compound  space group  case  functional  plasma energy of the free electrons [eV]
cubic La₃NaO₄  Pm3̄m  -  r2SCAN, from the optical spectrum  4.80
Li2Cu5Zn5  Pmm2  -  r2SCAN, from the optical spectrum  8.09
hexagonal MoIn₂S₂  P6̄m2  -  r2SCAN, from the optical spectrum  6.03
cubic Zr₈Sc₁₉N₂₆  Fm3̄m  -  r2SCAN, from the optical spectrum  4.37
cubic Al₄Ga₄Cu₃Pt  P4̄3m  -  r2SCAN, from the optical spectrum  7.31
Mg4ZrN3  R-3m  -  r2SCAN, from the optical spectrum  3.55
CaRhIn2  Cmcm  -  r2SCAN, from the optical spectrum  4.74
tetragonal GaHg₂Mg₅  I4/mcm  -  r2SCAN, from the optical spectrum  5.74
trigonal Sc₄SbSeBr₄  P3̄m1  -  r2SCAN, from the optical spectrum  2.78
AlTi3N2  P63/mmc  -  r2SCAN, from the optical spectrum  2.72
orthorhombic Sn₄Y₉S₁₀  Cmmm  -  r2SCAN, from the optical spectrum  4.03
trigonal LuNa₂S₂  P3̄m1  -  r2SCAN, from the optical spectrum  2.47
Sr21Nd6O26  I4/mmm  -  r2SCAN, from the optical spectrum  2.35
Th2P3S  Pmma  wavelength: 633, thickness: 10  r2SCAN, from the optical spectrum  4.09
Ac4AsS3  Cmmm  -  r2SCAN, from the optical spectrum  4.48
rhombohedral SnBi₂PbBa₄O₁₂  R3̄  -  r2SCAN, from the optical spectrum  2.83